First-principles data

compound, space group, case, experiment, functional, remark, room-temperature resistivity [micro-ohm cm]
rhombohedral ordered ScSe0.5Te0.5, R3m, -, -, DFT (PBEsol), -, 59.7
tetragonal Cu2 Ru1 Ti1, P4/mmm, -, -, DFT (r2SCAN), -, 14.1
tetragonal B2 Ti2 W1, P4/mbm, -, -, DFT (PBEsol), -, 11.3
cubic Au1 In1 Sc1 Zn1, F-43m, -, -, DFT (r2SCAN), doubtful: two programs disagree under PBEsol, 17.6
TiAu2Sn, P4/mmm, -, -, DFT (r2SCAN), -, 34.3
hexagonal In1 S2 Ta1, P-6m2, "+2.4% uniaxial strain along [0001], other dimensions held", -, DFT (PBEsol), -, 36.3
orthorhombic Hf1 Mo3 Nb2, Amm2, on the lattice of TiNb2Mo3, -, DFT (r2SCAN), -, 12.9
tetragonal Cu1 Si1 Y1, P4/nmm, -, -, DFT (r2SCAN), -, 35.4
MoTi3C4, I4/mmm, -, -, DFT (PBEsol), -, 29.7
hexagonal C2 Nb4 Si1 Sn1, P-6m2, -, -, DFT (PBEsol), -, 24.3
orthorhombic Ir1 Rh1 Ru1 Ta1, Pmmm, -, -, DFT (r2SCAN), -, 10.5
hexagonal Au1 Ga3 Mg3 Pd2, P-62m, -, -, DFT (r2SCAN), -, 15.6
VNb5N6, R32, -, -, DFT (PBEsol), doubtful, 32.3
cubic Cu1 In1 Sb1, F-43m, on the lattice of AgCuSb, -, DFT (r2SCAN), -, 7.7
TaTiCN, Pmm2, -, -, DFT (r2SCAN), -, 83.7
rock-salt ZrN, Fm-3m, +1.5% uniaxial strain along [111], "unstrained ZrN (fcc, Fm-3m): resistivity 21 μΩ cm", DFT (PBEsol), -, 11.7
tetragonal Ag2 Al2 Cu2 Hf1 Zr1, P-4m2, on the lattice of HfZrPd2Cu2Al2, -, DFT (PBEsol), -, 22.3
hexagonal Hf1 Mo1 Si1, P-62m, on the lattice of TaMoSi, -, DFT (PBEsol), -, 73.4
tetragonal Ru2 Sc1 Zr1, P4/mmm, -, -, DFT (r2SCAN), -, 3.7
trigonal Ga1 Pt2 Zn2, P-3m1, -, -, DFT (r2SCAN), -, 13.5
cubic Rh2 Zn1 Zr1, Fm-3m, on the lattice of TiRh2Zn, -, DFT (r2SCAN), -, 10.5
tetragonal Au1 Cu1 Hf1 Ti1, P4mm, -, -, DFT (r2SCAN), -, 19.5
trigonal Co1 P4 Pt1 W2, P-3m1, -, -, DFT (PBEsol), -, 37.5
hexagonal In1 Ir5, P-62m, -, -, DFT (PBEsol), -, 32.0
trigonal Al2 Ga1 Pd2, P-3m1, -, -, DFT (r2SCAN), -, 7.6
hexagonal Al3 Ga2 Mg3 Pd1, P-62m, -, -, DFT (PBEsol), -, 10.8
monoclinic Al1 Ge1 Si2, Cm, -, -, DFT (PBEsol), -, 12.4
rhombohedral Ba1 Ni1 Pd1 Si1, R3m, on the lattice of BaPdNiGa, -, DFT (r2SCAN), -, 20.4
tetragonal In1 Sr3, P4/mmm, -, -, DFT (PBEsol), -, 39.1
tetragonal ordered Hf0.5Zr0.5Rh3, P4/mmm, -, -, DFT (r2SCAN), -, 11.4
orthorhombic Cu2 Sc2 Zn1, Immm, -, -, DFT (PBEsol), -, 36.5
tetragonal Ni1 Rh1 Zn2, P4/mmm, -, -, DFT (PBEsol), -, 4.2